{"compound": "CaZn₂P₂", "space_group": "P-3m1, No. 164", "system": "-3% (0001) biaxial strain", "method": "GGA-PBEsol", "strain energy [meV per atom]": 21.23, "avg. in-plane stress (+ = tension) [GPa]": -6.282}
{"compound": "ordered ReSTe₀.₇₅Se₀.₂₅", "space_group": "R3m, No. 160", "system": "+1% (0001) biaxial strain, out-of-plane dimension fixed", "method": "r²SCAN", "strain energy [meV per atom]": 2.641, "avg. in-plane stress (+ = tension) [GPa]": 1.959}
{"compound": "B8 MgTe", "system": "+3% (11-20) biaxial strain, out-of-plane dimension fixed", "method": "MACE-MPA-0 (machine-learned potential)", "strain energy [meV per atom]": 15.63, "avg. in-plane stress (+ = tension) [GPa]": 2.883}
{"compound": "ordered Mg₀.₂₅Cd₀.₇₅Te", "space_group": "P3m1, No. 156", "system": "uniaxially strained by +1% along [1-100]", "method": "GGA-PBEsol", "strain energy [meV per atom]": 0.393, "σ_uniaxial (tensile > 0) [GPa]": 0.374}
{"compound": "SrRu₂O₆", "space_group": "P-31m, No. 162", "system": "-1.5% (0001) biaxial strain", "method": "r²SCAN", "strain energy [meV per atom]": 5.054, "avg. in-plane stress (+ = tension) [GPa]": -3.755}
{"compound": "ordered Mg₀.₇₅Zn₀.₂₅O", "space_group": "C2/m, No. 12", "system": "-0.8% (010) biaxial strain", "method": "GGA-PBEsol", "strain energy [meV per atom]": 1.642, "avg. in-plane stress (+ = tension) [GPa]": -2.976}
{"compound": "B2 FeSi", "system": "+1% (110) biaxial strain", "method": "r²SCAN", "strain energy [meV per atom]": 2.805, "avg. in-plane stress (+ = tension) [GPa]": 4.311}
{"compound": "CuAu-type In₀.₅Ga₀.₅P", "system": "uniaxially strained by -1% along [001]", "method": "rVV10", "strain energy [meV per atom]": 0.526, "σ_uniaxial (tensile > 0) [GPa]": -0.679}
{"compound": "beta-ZrSi", "space_group": "Cmcm", "system": "-1.2% uniaxial strain along [010]", "method": "PET-OMat-S (machine-learned potential)", "strain energy [meV per atom]": 2.406, "σ_uniaxial (tensile > 0) [GPa]": -3.655}
{"compound": "Ga₂BAs₃", "space_group": "I-4m2, No. 119", "system": "+3% (001) biaxial strain", "method": "PBEsol+D3(BJ)", "strain energy [meV per atom]": 15.09, "avg. in-plane stress (+ = tension) [GPa]": 4.055}
{"compound": "zinc-blende AlAs", "space_group": "F-43m, No. 216", "system": "-0.75% (110) biaxial strain", "method": "rSCAN", "strain energy [meV per atom]": 1.356, "avg. in-plane stress (+ = tension) [GPa]": -1.232}
{"compound": "AlB₄N₅", "space_group": "Imm2, No. 44", "system": "+2% (001) biaxial strain, out-of-plane dimension fixed", "method": "PET-OMat-S+D3(BJ) (machine-learned potential)", "strain energy [meV per atom]": 12.34, "avg. in-plane stress (+ = tension) [GPa]": 14.30}
{"compound": "ordered Mg₀.₂₅Hg₀.₇₅S₀.₅Te₀.₅", "space_group": "R3m, No. 160", "system": "+2% (0001) biaxial strain", "method": "PBEsol+D3(BJ)", "strain energy [meV per atom]": 5.281, "avg. in-plane stress (+ = tension) [GPa]": 1.512}
{"compound": "In₅NP₂As₂", "space_group": "R3m, No. 160", "system": "-0.8% (0001) biaxial strain", "method": "r2SCAN+SOC", "strain energy [meV per atom]": 1.373, "avg. in-plane stress (+ = tension) [GPa]": -1.123}
{"compound": "rock-salt ScN", "space_group": "Fm-3m", "system": "-3% biaxial strain in the (110) plane", "method": "LAK", "strain energy [meV per atom]": 35.88, "avg. in-plane stress (+ = tension) [GPa]": -16.87}
{"compound": "rock-salt CdS", "space_group": "Fm-3m, No. 225", "system": "+0.5% (110) biaxial strain", "method": "rVV10", "strain energy [meV per atom]": 0.410, "avg. in-plane stress (+ = tension) [GPa]": 0.620}
{"compound": "RbTaF₆", "space_group": "Fm-3m, No. 225", "system": "uniaxially strained by +1% along [001]", "method": "GGA-PBEsol", "strain energy [meV per atom]": 0.249, "σ_uniaxial (tensile > 0) [GPa]": 0.294}
{"compound": "stannite Cu₂ZnSiTe₄", "space_group": "I-42m, No. 121", "system": "uniaxial ε_[110] = +1.5%, ε⊥ = 0", "method": "r²SCAN", "strain energy [meV per atom]": 1.817, "σ_uniaxial (tensile > 0) [GPa]": 1.438}
{"compound": "CaBeF4", "space_group": "I41/a", "system": "+5.4% shear strain between [110] and [001]", "method": "PET-OMat-S (machine-learned potential)", "strain energy [meV per atom]": 4.106, "τ [GPa]": 2.114}
{"compound": "Au", "space_group": "Fm-3m, No. 225", "system": "-3% (111) biaxial strain", "method": "SevenNet-0 (machine-learned potential)", "strain energy [meV per atom]": 6.786, "avg. in-plane stress (+ = tension) [GPa]": -2.656}
{"compound": "MoO₃", "space_group": "P6₃, No. 173", "system": "+2.4% (10-10) biaxial strain", "method": "PET-OMat-S (machine-learned potential)", "strain energy [meV per atom]": 7.248, "avg. in-plane stress (+ = tension) [GPa]": 3.560}
{"compound": "Lu₂C₃N₆", "space_group": "R-3c, No. 167", "system": "uniaxially strained by -0.8% along [1-100]", "method": "GGA-PBEsol", "strain energy [meV per atom]": 0.135, "σ_uniaxial (tensile > 0) [GPa]": -0.358}
{"compound": "Pt", "space_group": "Fm-3m, No. 225", "system": "uniaxially strained by +3% along [111]", "method": "PET-MAD-S 1.6 (machine-learned potential)", "strain energy [meV per atom]": 4.612, "σ_uniaxial (tensile > 0) [GPa]": 3.310}
{"compound": "Sn₂TaNbO₇", "space_group": "Cm, No. 8", "system": "uniaxially strained by +1% along [001]", "method": "r²SCAN", "strain energy [meV per atom]": 0.333, "σ_uniaxial (tensile > 0) [GPa]": 0.763}
{"compound": "SrTiO₃", "space_group": "R-3, No. 148", "system": "+1.5% (10-10) biaxial strain", "method": "vdW-DF-cx", "strain energy [meV per atom]": 3.687, "avg. in-plane stress (+ = tension) [GPa]": 2.938}
{"compound": "Mn₂RhB₂", "space_group": "Cmmm, No. 65", "system": "+3% shear deformation between [010] and [001]", "method": "HSE12s", "remark": "doubtful", "strain energy [meV per atom]": 3.846, "τ [GPa]": 3.661}
{"compound": "ordered Ga₀.₇₅Al₀.₂₅N", "space_group": "Amm2, No. 38", "system": "uniaxial ε_[001] = +3%, ε⊥ = 0", "method": "r²SCAN", "strain energy [meV per atom]": 8.549, "σ_uniaxial (tensile > 0) [GPa]": 8.424}
{"compound": "B₃As₂Sb", "space_group": "Imm2, No. 44", "system": "uniaxially strained by +1.5% along [010]", "method": "GGA-PBEsol", "strain energy [meV per atom]": 2.711, "σ_uniaxial (tensile > 0) [GPa]": 3.874}
{"compound": "chalcopyrite CuBSe₂", "system": "uniaxial ε_[110] = +3%, ε⊥ = 0", "method": "PET-MAD-S 1.6 (machine-learned potential)", "strain energy [meV per atom]": 7.569, "σ_uniaxial (tensile > 0) [GPa]": 4.612}
{"compound": "Z phase (TaCrN)", "system": "+0.75% (001) biaxial strain", "method": "MACE-MPA-0 (machine-learned potential)", "strain energy [meV per atom]": 2.032, "avg. in-plane stress (+ = tension) [GPa]": 3.879}
{"compound": "monoclinic Cu₂GeS₃", "space_group": "Cc, No. 9", "system": "+1.5% (001) biaxial strain, out-of-plane dimension fixed", "method": "PET-OMat-S (machine-learned potential)", "strain energy [meV per atom]": 4.495, "avg. in-plane stress (+ = tension) [GPa]": 2.472}
{"compound": "LaBiAl₂O₆", "space_group": "Imm2, No. 44", "system": "uniaxially strained by +3% along [100]", "method": "GGA-PBEsol", "strain energy [meV per atom]": 8.839, "σ_uniaxial (tensile > 0) [GPa]": 8.559}